Simulation summary

La3N2 in R-3m, No. 166
functional: rVV10
atomic volume: 23 Å3/atom

Li2BeSiTe4 in I-4, No. 82
functional: PET-OMat-S (machine-learned potential)
atomic volume: 28 Å3/atom

GaAl2As3 in I-4m2, No. 119, uniaxial [001] strain of -2%
functional: HSE06
calculated bandgap energy: 1.9 eV

InGa2P2As in I-4m2, No. 119, +2.4% (001) biaxial strain
functional: SCAN
calculated bandgap energy: 0.9 eV

Al3P2As in I-4m2, +1.5% biaxial strain in the (001) plane, other dimensions held
functional: PET-OMat-S (machine-learned potential)
remark: without LO-TO splitting
highest optical phonon frequency at Γ: 417 cm^-1

K2H2S in C2/c
functional: HSE06
calculated smallest valence-to-conduction band gap at the same k-point: 4.894 eV

AuPd in Pmmn, No. 59, in the AuCu lattice
functional: r2SCAN
DOS near EF (about ±0.2 eV): 0.690 states/eV per atom
mean Fermi speed: 4.345 10⁵ m/s
Drude plasma energy ħω_p averaged over directions: 6.614 eV
⟨ρλ⟩ (orientational average): 8.757 10⁻¹⁶ Ω m²

HgZn5S3Se3 in P3m1, No. 156
functional: HLE17
orientationally averaged effective hole mass (harmonic average): 0.523 m_0

Li4Co in I4/m, No. 87
functional: PBEsol
ΔEf: 0.2 eV/atom

SrAl2Te4 in P4/nbm, No. 125
functional: r2SCAN
atomic volume: 34 Å3/atom

RbBiIn2Cl6 in R3
functional: mBEEF
remark: doubtful: it includes the strain energy of another functional's geometry
ΔEf: -1.3 eV/atom

Ti3S2Te4 in P3m1, No. 156, under 6 GPa pressure
functional: r2SCAN+rVV10
calculated bandgap energy: 0.0 eV

ordered Mg0.5Hg0.5S in Pmc21, No. 26
functional: PBEsol
orientationally averaged effective hole mass (harmonic average): 0.465 m_0
Hill-averaged shear modulus GH: 16.35 GPa
E_Hill: 44.84 GPa
Poisson's ratio from the Hill-averaged bulk and shear moduli: 0.371
longitudinal sound speed in the polycrystalline material: 3.989 km/s
transverse wave speed cT in a polycrystalline solid: 1.804 km/s

Pd2CuSn in I4/mmm, -3% biaxial strain in the (010) plane
functional: TM
atomic volume: 15 Å3/atom

wolframite-type NiMoO4 in P2/c, +2.4% uniaxial strain along [100]
functional: HSE06
remark: not the ground state
magnetic moment per atom: 0.3 μB/atom

NaAgCdS2 in P3m1
functional: PBEsol
second-order elastic constant C44: 9.30 GPa
Poisson's ratio from the Hill-averaged bulk and shear moduli: 0.328
longitudinal sound speed in the polycrystalline material: 3.461 km/s
transverse wave speed cT in a polycrystalline solid: 1.750 km/s
Debye temperature from elastic constants: 210.9 K

CsNa2CuO2 in I4/mmm, No. 139
functional: r2SCAN
lowest optical phonon frequency at Γ (imaginary shown as negative): 41.54 cm^-1
average high-frequency dielectric constant: 3.647
mean long-wavelength refractive index: 1.910
signed birefringence (nε − nω): -0.016

ordered Cd0.4Zn0.6S0.4Te0.6 in R3m, No. 160, under 1.5 GPa pressure
functional: HSE06
remark: without LO-TO splitting
highest optical phonon frequency at Γ: 322 cm^-1

cadmium sulfate (CdSO4) in Pmn21, No. 31, in the MgSO4 lattice
functional: PBEsol
calculated bandgap energy: 3.9 eV

Ba4PbO5 in I4
functional: r2SCAN
atomic volume: 21 Å3/atom

ZnGePAs in Cc
functional: PET-OMAD-S+D3(BJ) (machine-learned potential)
atomic volume: 20 Å3/atom

Ba2CN2Br2 in C2/m, No. 12, -1.5% (001) biaxial strain, out-of-plane dimension fixed
functional: r2SCAN+D4
lowest optical phonon frequency at Γ (imaginary shown as negative): 61.56 cm^-1
average high-frequency dielectric constant: 3.261
mean long-wavelength refractive index: 1.806

K2InBiI4Br2 in P1
functional: PBEsol
calculated bandgap energy: 1.0 eV

CsTlTiCl5Br in Imm2, No. 44
functional: LDA
ΔEf: -1.8 eV/atom